Q: What does DFT (PBE) give for Hf2ZrTiO8 (P1)?
A: The average distance between Ti and its 7 nearest neighbours is 2.134 Å.